Within r2SCAN+rVV10, Ag(HF2)F2 (space group Cmcm) is found to have an atomic volume of 12 Å^3/atom.
Within DFT-r2SCAN, Sr2B2O5 (strontium pyroborate) (space group P-1) is found to have an average Bader charge of Sr of 1.66 e, an average Bader charge of B of 2.40 e and an average Bader charge of O of -1.62 e.
Within DFT-r2SCAN, Hf2Co2Zn (space group Immm) is found to have a C44 of 38.2 GPa, a C55 of 64.8 GPa and a C66 of 66.8 GPa.
LaAg2SbSe4 (space group Imma) was studied in r2SCAN+rVV10, where its Ag 4d electron count per atom (filled states) equals 9.9, its occupied Ag 4d band center relative to the valence band maximum equals -3.64 eV, its La 5d electron count per atom (filled states) equals 1.8, its La 4f electron count per atom (filled states) equals 0.2, its occupied La 4f band center relative to the valence band maximum equals -1.69 eV and its Sb 5s electron count per atom (filled states) equals 1.9.
C3H4FeO5 (space group Pc) was studied in r2SCAN+U+rVV10, where its conduction-band effective mass equals 14.00 mₑ.
Ti3Ni2Rh2 (space group C2/m) was studied in DFT-r2SCAN, where its average imaginary part of the interband relative permittivity (800–2500 nm) equals 46.
Li3AgPu2S6 (space group C2/m) was studied in DFT-r2SCAN, where its average Bader volume of Li equals 3.9 Å3, its average Bader volume of Ag equals 19.0 Å3, its average Bader volume of Pu equals 18.3 Å3 and its average Bader volume of S equals 28.9 Å3.
Within DFT-r2SCAN, MnSbS2 (space group R-3m) is found to have a shortest Mn–S bond length of 2.43 Å and a shortest Sb–S bond length of 2.69 Å.